formula	space group	system	theory	typical d_NN(Mo–Mo) [angstrom]	typical interatomic distance from molybdenum to the closest ruthenium atom [angstrom]	typical d_NN(Ru–Ru) [angstrom]
ruthenium metal	P6₃/mmc	random substitution of ruthenium by molybdenum, 6.2 for every 100 atomic sites of the perfect crystal	DFT-PBEsol	3.58	2.63	2.62